Within MS-B86bl, hexagonal TiGe [P-6m2, hexagonal] (in the unit cell of SnGe) is found to have a density of states within about 0.2 eV of the Fermi level of 0.761 states/eV per atom, a spin polarisation near the Fermi level of 93.62 % and a largest spin moment on one atom of 0.628 μB.

Within SOGGA, trigonal Hg2Mg4SeTe5 [P3m1, trigonal] (remark: doubtful: the gap is so narrow that the bands may be crossed or inverted) is found to have a calculated smallest direct gap of 0.019 eV.